First-principles data

[DFT (r2SCAN)] BaH₄Mg in Cmcm, Bi substituting for Mg, 1 in 8: lattice constant a = 4.315 Å, lattice constant b = 13.65 Å, lattice constant c = 5.763 Å, mean distance from the doped site to its 6 nearest neighbours = 2.293 Å, change in volume per atom = 4.767 %
[DFT (r2SCAN)] Cd₄HgSeTe₄ in I4̄: lattice constant a = 10.24 Å, lattice constant c = 6.477 Å, density = 6.064 g/cm³, mean distance to the nearest neighbour = 2.756 Å, mean distance from Cd to its 4 nearest neighbours = 2.797 Å
[DFT (r2SCAN)] CoRh₇ in Fm3̄m, Ir substituting for Rh (next to 12 Rh), 1 in 28 (remark: not the ground state): lattice constant a = 7.564 Å, mean distance from the doped site to its 12 nearest neighbours = 2.672 Å, change in volume per atom = 0.115 %
[DFT (r2SCAN)] D024 TiPt3 in P63/mmc, Au substituting for Pt (site 1 of 2), 1 in 24: lattice constant a = 5.554 Å, lattice constant c = 9.074 Å, mean distance from the doped site to its 12 nearest neighbours = 2.794 Å, change in volume per atom = 0.463 %
[DFT-PBEsol] CoFe₂Ni₄Pt₇ in P4mm: lattice constant a = 2.677 Å, lattice constant c = 25.43 Å
[DFT (r2SCAN)] Cu₂GeHgSSe₃ in Cm: lattice constant a = 8.080 Å, lattice constant b = 8.110 Å, lattice constant c = 6.763 Å
[DFT (r2SCAN)] Cu₃Mg₂Pd₃ in Pmmm, Zn substituting for Cu (next to 4 Cu, 4 Mg and 4 Pd), 1 in 12: lattice constant a = 3.896 Å, lattice constant b = 4.018 Å, lattice constant c = 7.156 Å, mean distance from the doped site to its 12 nearest neighbours = 2.726 Å, change in volume per atom = 0.484 %
[r2SCAN+D3(BJ)] HfSe₄Sn in P3̄m1, vanadium substituting for Sn, 1 in 6: lattice constant a = 3.770 Å, lattice constant c = 24.66 Å, mean distance from the doped site to its 6 nearest neighbours = 2.530 Å, change in volume per atom = -1.636 %
[hybrid DFT (HSE06)] Al₂Ge₂O₇ in P2₁/m: lattice constant a = 4.861 Å, lattice constant b = 6.866 Å, lattice constant c = 7.611 Å
[hybrid DFT (HSE06)] F₅Rb₄Tl in I4: lattice constant a = 8.963 Å, lattice constant c = 5.742 Å
[DFT (r2SCAN)] Ag₄BaMg₂Zn in R3̄m: lattice constant a = 4.654 Å, lattice constant c = 29.02 Å
[DFT (r2SCAN)] Ag₂CdSe₂SiTe₂ in C2, Bi substituting for Si, 1 in 4: lattice constant a = 13.90 Å, lattice constant b = 6.125 Å, lattice constant c = 6.102 Å, mean distance from the doped site to its 4 nearest neighbours = 2.837 Å, change in volume per atom = 3.114 %
[DFT (r2SCAN)] BaIn₃Mg in I4mm: lattice constant a = 4.848 Å, lattice constant c = 12.58 Å
[DFT (r2SCAN)] Ba₂InO₆Ru in Fm3̄m, Hg substituting for In, 1 in 4 (remark: not the ground state): lattice constant a = 8.260 Å, mean distance from the doped site to its 6 nearest neighbours = 2.244 Å, change in volume per atom = 1.630 %
[DFT (r2SCAN)] CrPt₃Si₄Y₂ in P4̄m2: lattice constant a = 4.081 Å, lattice constant c = 10.24 Å
[DFT (r2SCAN)] La₄Rh in I4₁/amd, Ca substituting for La, 1 in 24: lattice constant a = 8.895 Å, lattice constant c = 8.779 Å, mean distance from the doped site to its nearest neighbour = 2.889 Å, change in volume per atom = 0.183 %
[r2SCAN+rVV10] 2H-SnS2 in P-3m1, Li substituting for Sn, 11.1% Li: lattice constant a = 3.697 Å, lattice constant c = 5.520 Å, mean distance from the doped site to its 6 nearest neighbours = 2.606 Å, change in volume per atom = -5.652 %
[DFT (r2SCAN)] Mg15Mn in P-6m2, Cd substituting for Mg (site 2 of 5), 1 in 30: lattice constant a = 6.328 Å, lattice constant c = 10.09 Å, mean distance from the doped site to its 12 nearest neighbours = 3.126 Å, change in volume per atom = -0.625 %
[DFT (r2SCAN)] Cr₃InMg₂S₈ in R3̄m, Cl substituting for S (next to 3 Cr and 1 Mg), 1 in 16 (remark: not the ground state): lattice constant a = 7.319 Å, lattice constant c = 18.12 Å, mean distance from the doped site to its 4 nearest neighbours = 2.642 Å, change in volume per atom = 1.371 %
[DFT-PBEsol] stannite Cu₂HgSnTe₄, Sb substituting for Sn, 1 in 4 (remark: doubtful: the k-mesh, or the interpolation on it, may be too coarse): lattice constant a = 6.262 Å, lattice constant c = 12.12 Å
[DFT (r2SCAN)] InPdSr in Pnma, Cd substituting for Pd, 1 in 8: lattice constant a = 7.665 Å, lattice constant b = 4.629 Å, lattice constant c = 8.594 Å, mean distance from the doped site to its 9 nearest neighbours = 3.182 Å, change in volume per atom = 2.025 %
[hybrid DFT (HSE06)] RbCaCl3 in R3c: lattice constant a = 7.632 Å, lattice constant c = 18.38 Å, density = 2.492 g/cm³, mean distance to the nearest neighbour = 2.847 Å, shortest distance between two atoms = 2.726 Å
[DFT-PBEsol] GeSi₂Sn in Pmm2, under +1.5% of biaxial strain in the (001) plane ({001} on the underlying tetragonal axes): lattice constant a = 4.117 Å, lattice constant b = 4.142 Å, lattice constant c = 5.709 Å
[DFT (r2SCAN)] Ta₃W₂ in I4/mmm, Nb substituting for W, 1 in 10: lattice constant a = 3.247 Å, lattice constant c = 16.25 Å, mean distance from the doped site to its 8 nearest neighbours = 2.816 Å, change in volume per atom = 0.537 %